{"formula": "gas-phase reaction AlBr3(NH2Me) → AlBr3 + MeNH2", "xc": "a collision-limit estimate on PBE0-D3(BJ)", "remark": "not checked against measurements", "log10 of an upper bound on the high-pressure rate constant in s⁻¹ (200 °C)": -0.6, "log10 of an upper bound on the high-pressure rate constant in s⁻¹ (300 °C)": 2.7, "log10 of an upper bound on the high-pressure rate constant in s⁻¹ (400 °C)": 5.0}